[DFT (r2SCAN)] amorphous InGaZnO4, O atom (bonded to 2 In and 1 Ga at 1.80 to 2.39 Å), defect-free, quenched sample 3 (remark: such values missed their lab check; a learned potential made the glass): nuclear quadrupole coupling constant C_Q of ¹⁷O = 4.35 MHz, η_Q = 0.67